First-principles data

With PET-OMAD-S (machine-learned potential), we obtain for LiAg2VS3Se [Cm] a formation energy of -0.61 eV/atom.

Calculations on AgCu2PSe4 [#121] with PBEsol yield a formation energy of -0.12 eV/atom.

Calculations on Hf3Nb4N7 [#12] with MACE-MPA-0 (machine-learned potential) yield a formation energy of -1.36 eV/atom.

Calculations on LaLuP2 [#166] with PBEsol yield a formation energy of -1.55 eV/atom.